crystal, space group, system, method, remark, result
Ba3Si4, P4_2/mnm, "Cs(Ba) defect (site 2 of 3), 1 in 12", PBEsol, -, calculated HOMO-LUMO gap 0.000 eV
TiRu2Al (110) surface, P4/mmm, 4.3 Å film, PBE, doubtful: it includes the strain energy of another functional's geometry, surface energy γ 2.38 J/m^2